{"formula": "TiNb2S6", "sg": "P63/mcm", "case": "(0001) surface, slab: large", "xc": "RPBE", "RPBE adsorption energy of COOH [eV]": 0.09}
{"formula": "(011̄2)-oriented rhombohedral TlCuO₂ surface", "sg": "R3̄m", "xc": "RPBE", "remark": "relaxed again to a volume 10% larger than its try's", "RPBE adsorption energy of COOH [eV]": -1.41}
{"formula": "(001)-oriented tetragonal Ni₅Au₄Ga₆ surface", "sg": "I4/mmm", "xc": "RPBE", "RPBE adsorption energy of COOH [eV]": 0.17, "RPBE adsorption energy of HCOO [eV]": -0.12, "ΔE_COOH* − ΔE_HCOO* calculated with RPBE [eV]": 0.29}
{"formula": "(111)-oriented cubic Ni₆GaGe surface", "sg": "Fm3̄m", "xc": "RPBE", "RPBE adsorption energy of COOH [eV]": -0.66, "RPBE adsorption energy of HCOO [eV]": -0.87, "ΔE_COOH* − ΔE_HCOO* calculated with RPBE [eV]": 0.21}
{"formula": "orthorhombic CoNi₄Zn₄Ge₂", "sg": "Immm", "case": "slab: large", "xc": "RPBE", "remark": "relaxed again to a volume 12% larger than its try's", "RPBE adsorption energy of COOH [eV]": -0.85, "RPBE adsorption energy of HCOO [eV]": -1.28, "ΔE_COOH* − ΔE_HCOO* calculated with RPBE [eV]": 0.43}
{"formula": "(001)-oriented orthorhombic Ni₂₆Zn₈N₉ surface", "sg": "Amm2", "xc": "RPBE", "RPBE adsorption energy of COOH [eV]": -0.34, "RPBE adsorption energy of HCOO [eV]": -0.13, "ΔE_COOH* − ΔE_HCOO* calculated with RPBE [eV]": -0.21}
{"formula": "(010)-oriented orthorhombic Co₂Ni₃Zn₂Ga₂Ge₂ surface", "sg": "Immm", "case": "slab: large", "xc": "RPBE", "RPBE adsorption energy of COOH [eV]": -0.59, "RPBE adsorption energy of HCOO [eV]": -0.85, "ΔE_COOH* − ΔE_HCOO* calculated with RPBE [eV]": 0.25}
{"formula": "(112)-oriented tetragonal Co₅Ge₂Sb surface", "sg": "I4/mcm", "case": "slab: large", "xc": "RPBE", "RPBE adsorption energy of COOH [eV]": -0.53, "RPBE adsorption energy of HCOO [eV]": -1.01, "ΔE_COOH* − ΔE_HCOO* calculated with RPBE [eV]": 0.48}
{"formula": "gupeiite (triiron silicide)", "case": "(110) surface plane, slab: large", "xc": "RPBE", "RPBE adsorption energy of COOH [eV]": -1.06, "RPBE adsorption energy of HCOO [eV]": -1.16, "ΔE_COOH* − ΔE_HCOO* calculated with RPBE [eV]": 0.10}
{"formula": "(116)-oriented orthorhombic Ni₅Zn₄Ge₂ surface", "sg": "Immm", "case": "slab: large", "xc": "RPBE", "RPBE adsorption energy of COOH [eV]": -0.59, "RPBE adsorption energy of HCOO [eV]": -1.10, "ΔE_COOH* − ΔE_HCOO* calculated with RPBE [eV]": 0.51}
{"formula": "tetragonal CuZnS₂", "sg": "I4̄2d", "case": "slab: large", "xc": "RPBE", "RPBE adsorption energy of COOH [eV]": -0.56}
{"formula": "Ni20Ga3B6", "sg": "Fm-3m", "case": "(111) surface", "xc": "RPBE", "RPBE adsorption energy of COOH [eV]": -0.77, "RPBE adsorption energy of HCOO [eV]": -1.21, "ΔE_COOH* − ΔE_HCOO* calculated with RPBE [eV]": 0.44}
{"formula": "(110)-oriented monoclinic Cu₂Cd₅InS₈ surface", "sg": "Pm", "xc": "RPBE", "RPBE adsorption energy of COOH [eV]": -0.51, "RPBE adsorption energy of HCOO [eV]": 0.31, "ΔE_COOH* − ΔE_HCOO* calculated with RPBE [eV]": -0.82}
{"formula": "(001)-oriented tetragonal WCo₄GeB₂ surface", "sg": "I4/mcm", "case": "slab: large", "xc": "RPBE", "RPBE adsorption energy of COOH [eV]": -0.18}